Calculations on Li2TaNbO6 [R-3] with PBE yield a theoretical energy band gap of 2.79 eV.

With GFN1-xTB (tight binding), we obtain for orthorhombic ordered Si0.5Ge0.5 [Iba2] a theoretical energy band gap of 0.00 eV. In experiments on Si0.5Ge0.5 (alloy, amorphous), the optical gap is 1.43 eV (film, hydrogenated a-Si,Ge:H, about 50 at.% Ge, magnetron sputtered, Tauc plot).